First-principles data

Calculations on Fe2Co in P-3m1, #164 with optPBE-vdW yield a computed band gap of 0.0 eV.

With r2SCAN, we obtain for rock-salt ZrN in Fm-3m, #225 (sheared by +2.25% between the [001] and [110] axes) a density of states within about 0.2 eV of the Fermi level of 0.322 states/eV per atom, a mean Fermi velocity of 10.34 10⁵ m/s, an energy relative to the unstrained cell of 2.127 meV/atom and a shear stress of 2.619 GPa.

Calculations on MgTa2Ti in P4/mmm, #123 with HSE06 yield a volume of 18 Å³ per atom.

Calculations on Ag2AsOF5 in Imm2, #44 with r2SCAN yield a lowest optical phonon at the zone centre (negative if imaginary) of -53.46 cm⁻¹, a mean electronic relative permittivity of 2.374 and a long-wavelength refractive index (mean over directions) of 1.541.

With r2SCAN+rVV10, we obtain for Sc4PdNi2Cu in R-3m, #166 (-0.5% equibiaxial strain in (10-10)) a density of states within about 0.2 eV of the Fermi level of 0.609 states/eV per atom, an energy relative to the unstrained cell of 0.459 meV/atom and a mean in-plane stress, positive in tension of -0.946 GPa.

Calculations on ordered AlAs0.75Sb0.25 in R3m, #160 with mBJ yield an electron effective mass of 0.37 electron masses.

Calculations on Pb2MgSSe2 in Imm2, #44 with HSE06 yield a volume of 26 Å³ per atom.

With r2SCAN+rVV10, we obtain for L12 ZrRh3 in Pm-3m a formation energy of -0.7 eV per atom.